Within DFT-r2SCAN, NiSi(001)/Si(001) junction with Sc replacing Ni at the interface (incorporated dose: 1.12x10^14 at/cm2) (remark: another sort of site lies lower; a nearly equal site gives another shift; an idealized interface; this method failed its lab check) is found to have an n-type SBH of 0.43 eV and a hole Schottky barrier height of 0.35 eV.
TiRu(110) (Pm$\bar{3}$m)/CdS(110) (F$\bar{4}$3m) was studied in r2SCAN+rVV10 with HSE06 band edges (remark: this method failed a lab check: a barrier's change between two metals on one substrate), where its Schottky barrier Φ$_{n}$ equals -0.20 eV and its Schottky barrier Φ$_{p}$ equals 2.31 eV.
Within r2SCAN with HSE06 band edges, Ni2In on AlN(000-1) (remark: this method failed its lab check) is found to have a Schottky barrier Φ$_{n}$ of 3.44 eV and a Schottky barrier Φ$_{p}$ of 2.17 eV.
6H SiC(10$\bar{1}$0) covered by Ru(10$\bar{1}$1) (P6$_{3}$/mmc) was studied in r2SCAN+rVV10 (remark: this method failed a lab check: work of separation), where its work of separation equals 4.12 J/m².